monoclinic Pt2Pd2Si3Ge (Pm) was studied in LDA, where its density of states N(E) averaged over approximately EF ± 0.2 eV equals 0.279 states/eV per atom. tetragonal Ag2IBr (P4/nmm) was studied in PBE, where its wavenumber of the lowest-lying optical phonon at the Brillouin zone centre (negative if imaginary) equals 18.61 cm^-1. monoclinic Sb4SeTe5 (C2/m) (-1.5% uniaxial strain along [100]) was studied in r2SCAN, where its computed band gap equals 0.00 eV. rhombohedral Ti4WC5 (R-3m) was studied in MACE-MPA-0 (machine-learned potential), where its average volume per atom equals 10.2 Å³ per atom. rhombohedral lithium hexafluorobismuthate (LiBiF6) (R-3) was studied in PBE (remark: doubtful), where its directionally averaged hole effective mass (harmonic mean) equals 6.886 mₑ. Ba2ZrPbO6 (P4/mmm) was studied in PBEsol, where its computed Eg^dir equals 0.905 eV. monoclinic Zn2AsBr (P2) was studied in PET-MAD-S 1.6+D3(BJ) (machine-learned potential) (remark: without LO-TO splitting), where its ω_max(Γ) equals 309 cm^-1. orthorhombic SnGe3O4 (Cmmm) was studied in PBE, where its average volume per atom equals 14.2 Å³ per atom. Within PBE+D3(BJ), trigonal CuP2SbSe6 (P-31c) (+1.6% biaxial strain in the (11-20) plane) is found to have an average volume per atom of 23.9 Å³ per atom. tetragonal TaNbRu6 (P4/mmm) (+3.6% shear strain between [001] and [110]) was studied in WC, where its density of states N(E) averaged over approximately EF ± 0.2 eV equals 1.164 states/eV per atom. When Fe0.5Ni0.5 (alloy, Fm-3m) is measured, the saturation moment per atom is 1.56 μB (single crystal, 300 K, disordered, volume magnetization). Within LDA (VWN), tetrataenite (FeNi) is found to have a magnetization M of 1.55 μB per atom. ZrGeO4 (Cmmm) (+3% uniaxial strain along [100]) was studied in PBE, where its one-third of the trace of the high-frequency dielectric tensor equals 4.917 and its zero-frequency electronic refractive index (directional average) equals 2.217.